formula  space group  functional  hole mass (harmonic mean over directions) [m_e]
BaLu₂O₄  Fd3̄m  PBEsol  1.372
SrAuSe₂  C2/m  MGGAC  0.771